Formula	Case	Functional	Remark	r(O-O) [Å]	Shortest O-Ti bond distance [Å]	max. O-Ti bond distance [Å]
hydroxylated (001) face of anatase-phase TiO$_2$ bearing 4.7 terminal OH groups per square nanometer	surface O atom (bonded to O and 3 Ti; 1.8 Å below the adsorbate-free surface's top heavy atom) beside reacted F2 (split into 2 × F (on Ti)), coverage 0.78 per nm²	r2SCAN+rVV10	the real surface's full reconstruction is left out; other products may be lower	1.45	2.07	2.29